B3LYP run on TiHfSrBaO₆ [Pmmm, no. 47] (remark: doubtful: it includes the strain energy of another functional's geometry) finished: mixing energy relative to BaSrHf₂O₆ and BaSrTi₂O₆ in the Cmmm structure = 10.79 meV/atom